DFT results

crystal; space group; case; method; result
PdAgTl2Cl6; Fm-3m; -; optB88-vdW; density of states within about 0.4 eV of the Fermi level 0.250 states/eV per atom
Sn₅Ge₇; P4̄m2, #115; gallium replacing germanium (site 4 of 4), on 1 of 14 sublattice sites; HSE06 hybrid DFT; density of states within about 0.4 eV of the Fermi level 0.121 states/eV per atom
Pb₆CdZnZr₁₀; P3̄1m, #162; -; LAK; density of states within about 0.4 eV of the Fermi level 0.676 states/eV per atom
Ge₆C; C2/m, #12; phosphorus replacing germanium (site 5 of 6), on 1 of 24 sublattice sites; HSE06 hybrid DFT; density of states within about 0.4 eV of the Fermi level 0.084 states/eV per atom
Y₂TeSe; P4mm, #99; iodine replacing tellurium, on 1 of 8 sublattice sites; r2SCAN-L; density of states within about 0.4 eV of the Fermi level 0.507 states/eV per atom
Ta₂SnPtSe₈; P3m1, #156; neutral selenium monovacancy (site 7 of 8), 36-atom simulation cell; r2SCAN+D3(BJ); density of states within about 0.4 eV of the Fermi level 0.293 states/eV per atom
Ti₃Zr₃Ge₂Si; P31m, #157; neutral titanium monovacancy, 27-atom simulation cell; DFT (PBEsol); density of states within about 0.4 eV of the Fermi level 0.864 states/eV per atom
Ga₅ZnO₈; I4̄m2, #119; neutral hydrogen interstitial, 28-atom simulation cell; r2SCAN meta-GGA; density of states within about 0.4 eV of the Fermi level 0.046 states/eV per atom
SnIr₂U₂; P4/mbm, #127; -; mBEEF; "density of states within about 0.4 eV of the Fermi level 1.932 states/eV per atom; spin polarisation near the Fermi level 62.88 %; largest spin moment on one atom 1.496 μB"
A15 PtNb₃; Pm3̄n, #223; -; optB88-vdW; density of states within about 0.4 eV of the Fermi level 1.123 states/eV per atom
Ni₄PdPtFe₆; P4mm, #99; copper replacing nickel (site 3 of 4), Cu doping level: 12.5%; mBEEF; "density of states within about 0.4 eV of the Fermi level 0.647 states/eV per atom; spin polarisation near the Fermi level -54.27 %; net spin moment of the cell 41.42 μB; largest spin moment on one atom 3.008 μB"
trivanadium silicide; C2, #5; -; HSE06 hybrid DFT; density of states within about 0.4 eV of the Fermi level 0.536 states/eV per atom
InZnHf₄N₂; P6̄m2, #187; neutral hafnium-on-indium antisite defect, 32-atom simulation cell; TASK; density of states within about 0.4 eV of the Fermi level 0.357 states/eV per atom
InPdSr; Pnma, #62; cadmium replacing palladium, on 1 of 8 sublattice sites; r2SCAN+SOC; density of states within about 0.4 eV of the Fermi level 0.477 states/eV per atom
tungsten diboride; R3̄m, #166; neutral oxygen interstitial, 36-atom simulation cell; rMS-RPBEl; density of states within about 0.4 eV of the Fermi level 0.185 states/eV per atom
Sc₃P₂Bi; P6₃/mmc, #194; neutral scandium monovacancy (3-fold site), 36-atom simulation cell; r2SCAN+SOC; density of states within about 0.4 eV of the Fermi level 0.331 states/eV per atom
beta-tungsten monoboride; -; silver replacing tungsten, on 1 of 14 sublattice sites; r2SCAN+SOC; density of states within about 0.4 eV of the Fermi level 0.347 states/eV per atom
In₃CuCo; P3m1, #156; aluminum replacing indium (next to 3 Co and 3 Cu), on 1 of 18 sublattice sites; r2SCAN meta-GGA; density of states within about 0.4 eV of the Fermi level 0.396 states/eV per atom
TiYMg₆; P4/mmm, #123; -; MS-B86bl; "density of states within about 0.4 eV of the Fermi level 0.643 states/eV per atom; spin polarisation near the Fermi level 0.49 %; largest spin moment on one atom 1.421 μB"
Mo₁₁W; Immm, #71; neutral molybdenum monovacancy (site 2 of 5), 24-atom simulation cell; HSE06 hybrid DFT; density of states within about 0.4 eV of the Fermi level 0.517 states/eV per atom
Ti2WTa2C5; R-3m; neutral Ta vacancy, 40-atom cell; HSE06 hybrid DFT; density of states within about 0.4 eV of the Fermi level 0.192 states/eV per atom
Al₆PtBa; P4/mmm, #123; neutral native platinum interstitial, 32-atom simulation cell; r2SCAN meta-GGA; density of states within about 0.4 eV of the Fermi level 0.281 states/eV per atom
Ga₂NiCo₂IrMn₂; P4̄m2, #115; -; MS1; "density of states within about 0.4 eV of the Fermi level 0.439 states/eV per atom; spin polarisation near the Fermi level 49.27 %; largest spin moment on one atom 3.289 μB"
TiHf₇C₈; R3̄m, #166; zirconium replacing hafnium (site 2 of 4), on 1 of 21 sublattice sites; DFT (PBEsol); density of states within about 0.4 eV of the Fermi level 0.154 states/eV per atom